Simulation summary

Formula & System & Theory & Remark & ΔE_mix vs. isostructural 2D TaS₂ and 2D VS₂ [meV atom⁻¹] \\
\hline
S₆TaV₂ & ultrathin sheet & SevenNet-0 (machine-learned potential) & doubtful: the cell and its end members may not have kept one structure & -16.30 \\